crystal & case & method & remark & result \\
\hline
α-cristobalite SiO$_{2}$(101) surface with 4.9 single silanol groups/nm² & reaction O-SiMe(NMe2)2* + H2O → O-SiMe(NMe2)(OH)* + HNMe2 (co-reactant's ligand exchange; following O-H* + SiMe(NMe2)3 → O-SiMe(NMe2)2* + HNMe2; the grafted Si is bonded to one O of the surface), periodic cell with a 1.63 nm² cross section & RPBE//r2SCAN+rVV10 & r2SCAN+rVV10 missed its lab check on barriers; a higher saddle may lie on the way & activation energy from the adsorbed state 1.08 eV; saddle-point energy relative to the reactant asymptote 0.75 eV; backward barrier from an intermediate 0.12 eV \\
Ge(100)-(2×1), with one H on each dimer atom & reaction Ge-H* + SiH(NMe2)3 → Ge-NMe2* + SiH2(NMe2)2 (ligand's swap with surface hydrogen), 1.28 nm² cell & RPBE//r2SCAN+rVV10 & not checked against measurements; a lower path may exist & activation barrier, largest rise from a minimum to a saddle 2.07 eV; ΔE$_{TS}$ with reactants at infinite separation as reference 2.54 eV; activation energy of the reverse step, largest rise from a minimum to a saddle 1.44 eV; energetic span of the reaction path, desorption included (largest rise from any state to a later one) 2.54 eV \\
Si(110), with one H on each top Si atom & etch step (*Si)(*SiH)2Si(OCH3) + HF(g) → (*Si)(*SiH)SiF(OCH3) + *SiH2 (HF breaking the Si-Si chain bond), 1.25 nm² cell & HSE06-D3(BJ)//r2SCAN+rVV10 & r2SCAN+rVV10 missed its lab check on barriers & activation energy from the adsorbed state 1.99 eV; saddle-point energy relative to the separated-reactant asymptote 1.68 eV; reverse activation energy 1.78 eV \\